Within RPBE, the (012) facet of scandium hafnium silicide (ScHf₃Si₄) [Pm] (remark: on the HfSi side of (012), next to Hf and Si) is found to have a dissociative chemisorption energy of N₂ with fragments on neighbouring sites at the RPBE level of -0.70 eV.
NaGaGe₂O₆ clinopyroxene was studied in hybrid DFT (HSE06), where its computed band gap Eg equals 4.8 eV.